First-principles data

FeCoPd (P3m1) by PET-OMat-S (machine-learned potential) → elastic constant C11 223.8 GPa, elastic constant C12 105.8 GPa, elastic constant C13 118.3 GPa, elastic constant C33 285.5 GPa, elastic constant C44 -10.46 GPa, highest zone-centre vibration of the computed cell 242.0 cm⁻¹
HgSiN$_{2}$ (P3m1) by MACE-MPA-0 (machine-learned potential) → elastic constant C11 194.9 GPa, elastic constant C12 67.90 GPa, elastic constant C13 127.5 GPa, elastic constant C33 421.7 GPa, elastic constant C44 -0.38 GPa, highest zone-centre vibration of the computed cell 999.2 cm⁻¹